| formula | system | method | remark | reaction enthalpy ΔH_r (298 K) [kJ mol⁻¹] | ΔG_r at 1 bar and 100 °C [kJ mol⁻¹] | ΔG_r at 1 bar and 200 °C [kJ mol⁻¹] | ΔG_r at 1 bar and 300 °C [kJ mol⁻¹] | ΔG_r at 1 bar and 400 °C [kJ mol⁻¹] |
|---|---|---|---|---|---|---|---|---|
| gas-phase reaction Hf(CH3)2Cp2 + cyclo[OSiH2OSiH2OSiH2OSiH2] → Hf(OSiH2OSiH2OSiH2OSiH2(cyclo[CHCHCHCHCH]))(CH3)2Cp | second reactant: a molecular model of a siloxane ring of four Si; surface modeled: silica | ωB97M-V//ωB97X-D3(BJ) | not checked against measurements | 62.4 | 124.4 | 142.4 | 160.3 | 178.3 |